{"formula": "BaRu2AsP", "sg": "P4/mmm", "xc": "r2SCAN meta-GGA", "formation energy per atom [eV per atom]": -0.95}
{"formula": "LuOCl", "sg": "P4/nmm", "xc": "r2SCAN+D4", "formation energy per atom [eV per atom]": -3.38, "expt.": "LuOCl (phase not stated): formation enthalpy = -227 kcal/mol (298 K)"}
{"formula": "BaCu₅Se₄", "sg": "I4̄", "xc": "r2SCAN meta-GGA", "theoretical energy band gap [eV]": 0.00}
{"formula": "CoRhO₂(OH)₂", "sg": "C2/m", "xc": "r2SCAN+rVV10", "formation energy per atom [eV per atom]": -1.13}
{"formula": "Nd2MgN2Se", "sg": "P63/mmc", "case": "(10-11) surface", "xc": "r2SCAN meta-GGA", "remark": "perhaps lowered by a distortion", "E_surf [J/m2]": 0.93}
{"formula": "Th3GeS2", "sg": "I4/mmm", "xc": "DFT (PBE)", "mean atomic volume [Å3/atom]": 25.0}
{"formula": "LaYNi3", "sg": "Aem2", "xc": "r2SCAN meta-GGA", "mean atomic volume [Å3/atom]": 18.1}
{"formula": "ZnRh2Te2", "sg": "P3m1", "xc": "r2SCAN meta-GGA", "magnetic moment per atom [μ_B/atom]": 0.00}
{"formula": "In₂TeO₆", "sg": "P321", "xc": "r2SCAN meta-GGA", "magnetic moment per atom [μ_B/atom]": 0.00}
{"formula": "KLu₄Au₅", "sg": "P4/mmm", "xc": "r2SCAN+rVV10", "mean atomic volume [Å3/atom]": 22.6}
{"formula": "LiSi₈BO₁₈", "sg": "P1", "xc": "r2SCAN meta-GGA", "electronic part of the relative permittivity at the r²SCAN level": 1.84}
{"formula": "ScO(OH)", "sg": "Cmc2₁", "xc": "r2SCAN meta-GGA", "electronic part of the relative permittivity at the r²SCAN level": 3.48}